Simulation summary

[HSE06 hybrid DFT] ZnNb₆BaO₉ (I2₁2₁2₁, No. 24), far pair: average DOS within approximately ±0.4 eV of the Fermi level = 0.253 states/eV per atom
[DFT (PBEsol)] CoFe₃Mn(100) slab (Imm2, No. 44), 3.6 Å film (remark: doubtful): γ_surf = 3.18 J m⁻²